[RPBE ΔSCF on r²SCAN+rVV10 geometries] Mo(110)-(2×1)-O (θ = 1/2, 3-fold hollow sites), surface Mo atom (bonded to 2 O and 10 Mo, and to F of the adsorbate; 1.1 Å below the adsorbate-free surface's top heavy atom; one of 2 alike) beside reacted F2 (split into 2 × F (on Mo)), coverage 0.89 per nm² (remark: its lab check passed, but had no case like this; other products may be lower): core-level Mo 3d5/2 binding energy (from the Fermi level, calibrated to one measured line) = 228.34 eV, core-level Mo 3d5/2 binding-energy shift (relative to the substrate's own line) = 0.44 eV